When a (110)-oriented intermetallic SrMg4 surface (space group #87) (t_film = 10.2 Å) is calculated with rev-vdW-DF2, the density of electronic states g(E) within roughly 0.2 eV on either side of the Fermi level is 0.703 states/eV per atom.
We ran HSEsol on an As_Si center (6-fold site) in titanium tantalum silicide TiTaSi (space group #157) (1 out of 9) (remark: doubtful: the average over energy may be far from the value at the Fermi level itself, and can even change the other way) and found that its density of electronic states g(E) within roughly 0.4 eV on either side of the Fermi level is 0.613 states/eV per atom.